Calculated properties

compound	system	functional	remark	potential energy referenced to the undisturbed surface and a distant projectile [eV]
bare W(100)	one impact of a neutral 15 eV He atom, incident along the normal, on a line that passes 0.77 Å from W at the top and 1.23 Å from W 1.5 Å below the top, slab at 0 K, at the moment of the greatest force on the projectile	r2SCAN+rVV10 on r2SCAN geometries	not checked against measurements; one trajectory, not a mean	9.71
amorphous SiO2 with 1.4 free OH per nm²	one impact of a neutral 15 eV Ar atom, incident along the normal, aimed at a point 0.1 Å from the middle of the widest gap between the top atoms, on a line that passes 0.78 Å from O 3.4 Å below the top and 1.48 Å from Si 3.7 Å below the top, slab at 0 K, at the moment of the greatest force on the projectile	PBEsol on r2SCAN geometries	not checked against measurements; one trajectory, not a mean; a learned potential made the glass	4.97
clean Si(100) (p(2×2), buckled dimers)	one impact of a neutral 25 eV He atom, incident along the normal, on a line that passes 1.79 Å from Si at the top and 0.84 Å from Si 1.4 Å below the top, slab at 0 K, at the moment of the greatest force on the projectile	HSE06 on r2SCAN geometries	not checked against measurements; one trajectory, not a mean	17.11
Pt(111) without adsorbates	one impact of a neutral 14.3 eV Xe atom, angle to normal: 45°, impact parameters: 1.63 Å and 1.95 Å (two top-layer Pt atoms), slab temperature: 0 K, time: at max. force on projectile	r2SCAN	not checked against measurements; one trajectory, not a mean	4.99
bare monoclinic HfO2(-111)	one impact of a neutral 25 eV Ar atom, incident along the normal, aimed at a point 0.1 Å from the highest atom, which is O, on a line that passes 0.10 Å from O at the top and 1.82 Å from Hf 0.9 Å below the top, slab at 0 K, at the moment of the greatest force on the projectile	r2SCAN	not checked against measurements; one trajectory, not a mean	10.02
(0001)-oriented graphite	one impact of a neutral 14 eV Ar atom, angle to normal: 45°, impact parameters: 1.90 Å and 0.92 Å (two top-layer C atoms), slab temperature: 0 K, time: at max. force on projectile	PBEsol on r2SCAN geometries	not checked against measurements; one trajectory, not a mean	4.24